crystal, symmetry, theory, magnetization M [μB/atom]
Ba1 Bi1 O6 Sr1 Ta1, "Pc, No. 7", DFT-HSE06, 0.00
LuScS3, R3c, r2SCAN+rVV10, 0.00